| Formula | System | Theory | Bader charge of Ir (ground state) [e] | Bader charge of Ir (with the core hole, counting its charge) [e] |
|---|---|---|---|---|
| Ir(111)-(2×2) with 0.25 ML of O in fcc sites | surface Ir atom (bonded to O and 9 Ir, and to S of the adsorbate; 1.1 Å below the adsorbate-free surface's top heavy atom; one of 2 alike) beside adsorbed atomic S, 0.98 nm⁻² coverage | r2SCAN on r2SCAN+rVV10 geometries | 0.28 | 0.12 |